Calculated properties

| crystal | space group | method | result |
|---|---|---|---|
| Pd3MgBa2Sb4 | P-4m2 | r²SCAN+rVV10 | Bader volume averaged over Ba sites 26.4 Å^3; Bader volume averaged over Mg sites 7.1 Å^3; Bader volume averaged over Pd sites 23.1 Å^3; Bader volume averaged over Sb sites 30.3 Å^3 |
| FrScF4 | Cmcm | r2SCAN | Bader volume averaged over Fr sites 39.5 Å^3; Bader volume averaged over Sc sites 8.2 Å^3; Bader volume averaged over F sites 16.8 Å^3 |
| Cd2BeBr6 | C2/c | r²SCAN+rVV10 | Bader volume averaged over Cd sites 19.3 Å^3; Bader volume averaged over Be sites 2.1 Å^3; Bader volume averaged over Br sites 37.3 Å^3 |
| Y2WO10Te2 | C2/c | r2SCAN | Bader volume averaged over Y sites 12.4 Å^3; Bader volume averaged over W sites 9.1 Å^3; Bader volume averaged over Te sites 16.3 Å^3; Bader volume averaged over O sites 13.3 Å^3 |
| Co4MnTi3 | R-3m | r2SCAN | Bader volume averaged over Ti sites 9.6 Å^3; Bader volume averaged over Mn sites 12.1 Å^3; Bader volume averaged over Co sites 15.6 Å^3 |
| GaLi3Cs2Se4 | Ibam | r²SCAN+rVV10 | Bader volume averaged over Cs sites 36.8 Å^3; Bader volume averaged over Li sites 3.7 Å^3; Bader volume averaged over Ga sites 14.3 Å^3; Bader volume averaged over Se sites 40.4 Å^3 |
| Zn10Cu2Ca | Fmmm | r2SCAN | Bader volume averaged over Ca sites 13.3 Å^3; Bader volume averaged over Cu sites 13.8 Å^3; Bader volume averaged over Zn sites 15.2 Å^3 |
| NiCoYB2 | I-4m2 | r2SCAN | Bader volume averaged over Y sites 13.7 Å^3; Bader volume averaged over Co sites 11.3 Å^3; Bader volume averaged over Ni sites 11.3 Å^3; Bader volume averaged over B sites 11.2 Å^3 |
| ordered SrMg0.5Zn0.5Ag | Ibam | r2SCAN | Bader volume averaged over Sr sites 23.5 Å^3; Bader volume averaged over Mg sites 9.6 Å^3; Bader volume averaged over Ag sites 42.4 Å^3; Bader volume averaged over Zn sites 21.1 Å^3 |
| ordered Cs0.5Rb2.5O | Amm2 | r²SCAN+rVV10 | Bader volume averaged over Cs sites 65.5 Å^3; Bader volume averaged over Rb sites 63.6 Å^3; Bader volume averaged over O sites 21.5 Å^3 |
| Sr2Mg4Au3Zn | P-4m2 | r2SCAN | Bader volume averaged over Sr sites 21.1 Å^3; Bader volume averaged over Mg sites 8.0 Å^3; Bader volume averaged over Au sites 44.9 Å^3; Bader volume averaged over Zn sites 30.6 Å^3 |
| Al2MnI2Cl6 | C2/m | r²SCAN+U+rVV10 | Bader volume averaged over Mn sites 12.3 Å^3; Bader volume averaged over Al sites 5.0 Å^3; Bader volume averaged over I sites 49.4 Å^3; Bader volume averaged over Cl sites 34.2 Å^3 |
| MgCaB14 | Imma | r2SCAN | Bader volume averaged over Ca sites 11.6 Å^3; Bader volume averaged over Mg sites 4.4 Å^3; Bader volume averaged over B sites 8.1 Å^3 |
| WTaKO6 | Ima2 | r2SCAN | Bader volume averaged over K sites 21.9 Å^3; Bader volume averaged over Ta sites 8.9 Å^3; Bader volume averaged over W sites 9.0 Å^3; Bader volume averaged over O sites 15.3 Å^3 |
| Al9Pd3Ca2 | Cmcm | r2SCAN | Bader volume averaged over Ca sites 13.2 Å^3; Bader volume averaged over Pd sites 32.8 Å^3; Bader volume averaged over Al sites 12.8 Å^3 |
| GaMgLa | Pnma | r2SCAN | Bader volume averaged over La sites 25.5 Å^3; Bader volume averaged over Mg sites 13.6 Å^3; Bader volume averaged over Ga sites 37.5 Å^3 |
| YVO8Se2 | Aem2 | r2SCAN | Bader volume averaged over Y sites 11.9 Å^3; Bader volume averaged over V sites 6.7 Å^3; Bader volume averaged over Se sites 14.2 Å^3; Bader volume averaged over O sites 13.5 Å^3 |
| Au2InBi2 | P63/mmc | r²SCAN+rVV10 | Bader volume averaged over Au sites 24.7 Å^3; Bader volume averaged over In sites 22.5 Å^3; Bader volume averaged over Bi sites 28.5 Å^3 |
| SnIrTi | Pnma | r2SCAN | Bader volume averaged over Ti sites 11.1 Å^3; Bader volume averaged over Ir sites 22.2 Å^3; Bader volume averaged over Sn sites 20.5 Å^3 |
| VTiTlO6 | P4_2nm | r2SCAN | Bader volume averaged over Tl sites 14.8 Å^3; Bader volume averaged over Ti sites 6.9 Å^3; Bader volume averaged over V sites 6.3 Å^3; Bader volume averaged over O sites 12.3 Å^3 |
| Hf5Ga6 | Cmmm | r2SCAN | Bader volume averaged over Hf sites 16.1 Å^3; Bader volume averaged over Ga sites 19.9 Å^3 |
| In6Ni6Ca | Immm | r2SCAN | Bader volume averaged over Ca sites 12.8 Å^3; Bader volume averaged over Ni sites 14.3 Å^3; Bader volume averaged over In sites 19.1 Å^3 |
| ScSAt | Pmmn | r²SCAN+rVV10 | Bader volume averaged over Sc sites 10.6 Å^3; Bader volume averaged over S sites 29.5 Å^3; Bader volume averaged over At sites 52.2 Å^3 |
| Zn2Co4Fe | Cmmm | r2SCAN | Bader volume averaged over Fe sites 10.7 Å^3; Bader volume averaged over Co sites 11.5 Å^3; Bader volume averaged over Zn sites 14.3 Å^3 |
| Ga2Cu2ScLa | P-3m1 | r2SCAN | Bader volume averaged over La sites 24.1 Å^3; Bader volume averaged over Sc sites 11.0 Å^3; Bader volume averaged over Cu sites 18.8 Å^3; Bader volume averaged over Ga sites 21.5 Å^3 |
| MnV4Si3 | I4/mcm | r2SCAN | Bader volume averaged over V sites 10.4 Å^3; Bader volume averaged over Mn sites 11.4 Å^3; Bader volume averaged over Si sites 16.1 Å^3 |
| Ag5LiF6 | C2/m | r2SCAN | Bader volume averaged over Li sites 3.0 Å^3; Bader volume averaged over Ag sites 16.9 Å^3; Bader volume averaged over F sites 12.0 Å^3 |
| Ir6RhLa12 | R-3 | r2SCAN | Bader volume averaged over La sites 26.6 Å^3; Bader volume averaged over Rh sites 33.8 Å^3; Bader volume averaged over Ir sites 37.9 Å^3 |
| Sr3Ba3As4P2 | P-62m | r²SCAN+rVV10 | Bader volume averaged over Ba sites 29.0 Å^3; Bader volume averaged over Sr sites 22.2 Å^3; Bader volume averaged over As sites 40.6 Å^3; Bader volume averaged over P sites 35.8 Å^3 |
| C16H14Cr2O4Se | C2/c | r²SCAN+rVV10 | Bader volume averaged over Cr sites 9.4 Å^3; Bader volume averaged over H sites 6.7 Å^3; Bader volume averaged over C sites 10.3 Å^3; Bader volume averaged over O sites 19.4 Å^3; Bader volume averaged over Se sites 32.0 Å^3 |
| Np2PaO6 | Immm | r²SCAN+U | Bader volume averaged over Pa sites 15.1 Å^3; Bader volume averaged over Np sites 16.4 Å^3; Bader volume averaged over O sites 12.4 Å^3 |
| SnBa4Sb4 | P4_2/nmc | r²SCAN+rVV10 | Bader volume averaged over Ba sites 31.4 Å^3; Bader volume averaged over Sn sites 25.4 Å^3; Bader volume averaged over Sb sites 54.7 Å^3 |